crystal & space group & method & result \\
\hline
Ba$_2$LaHfO$_6$ & C2/m & r2SCAN & mean separation ⟨d⟩ between barium and its 5 closest neighbors 2.771 angstrom \\
BaSrLaTaO$_6$ & Cm & r2SCAN & mean separation ⟨d⟩ between barium and its 5 closest neighbors 2.748 angstrom; mean separation ⟨d⟩ between strontium and its 5 closest neighbors 2.592 angstrom \\